Calculated properties

At the finite-field PBEsol level, those unreacted Ge-H bonds that were held in place (7 per cell) around the step Ge-H* + HfCl4 → Ge-Cl* + HfHCl3 on Ge(100)-(2×1), with one H on each dimer atom (1.3 nm² cell) (remark: not checked against measurements; each bond is taken as a local mode) shows a summed infrared intensity of their stretches (before the step, field normal to the surface) of 176 km/mol.